DFT results

Task: estimate the PBEsol result for Pb3Si in P3m1.
Answer: DOS near EF (about ±0.2 eV) 0.405 states/eV per atom

Q: What does PBE give for LuPdGa2 in Cmmm (on the lattice of LaPdGa2)?
A: The DOS near EF (about ±0.2 eV) is 0.504 states/eV per atom.

Task: estimate the r2SCAN+rVV10 result for vacancy-ordered double perovskite Cs2WCl6.
Answer: DOS near EF (about ±0.2 eV) 1.399 states/eV per atom

Q: What does PBE give for ordered Ge0.125Si0.875 in R3?
A: The DOS near EF (about ±0.2 eV) is 0.093 states/eV per atom.